First-principles data

## NiSi (space group Pnma), free-standing 0.84 nm thick (001) film, 12 atomic layers, both faces Si-terminated and cut 0.59 Å above the next Ni layer, with 5.9 Cl atoms/nm² adsorbed in an ordered layer on the top face, 300 K, current along [010]
PBEsol on rescaled r²SCAN geometries results
remark: not checked against measurements
G_ball/W (ΔEF = -0.2 eV): 6.25 G₀/nm
G_ball/W (ΔEF = -0.1 eV): 6.14 G₀/nm
G_ball/W (ΔEF = +0.1 eV): 6.67 G₀/nm
G_ball/W (ΔEF = +0.2 eV): 6.53 G₀/nm

## [Pb(H2O)6]²⁺ + C3H4N2 = [Pb(C3H4N2)(H2O)3]²⁺ + 3 H2O (aqueous), ligand, in any protonation state: imidazole
DLPNO-CCSD(T)/CBS//B3LYP-D4 plus ωB97M-V/SMD solvation with no outer waters results
remark: the same calculation in ωB97M-V/SMD missed its lab check; the method's mean absolute error on like measurements is 9.5 log units
log K for binding at 25 °C: 4.6

## β-N4Si3, C_N-P_Si, charge 0, C1 symmetry, atom: the defect's P, with 1 C and 3 N as neighbours
DFT-r2SCAN results
Einstein wavenumber ν̃_E in the stiffest direction with the remaining atoms held fixed: 676 1/cm
middle principal Einstein frequency of the atom with the rest of the lattice held fixed: 589 1/cm
Einstein wavenumber along the softest principal axis (all other atoms fixed): 550 1/cm

## SrCu2Si2 (space group I4/mmm), r2SCAN structure
LAK + Boltzmann transport with a constant mean free path results
remark: the same calculation in r2SCAN missed its lab check
295 K Hall concentration (unsigned, from the mean Hall coefficient): 18.5 ×10²² cm⁻³
μH(295 K) per nm of mean free path: 0.269 cm²/(V s)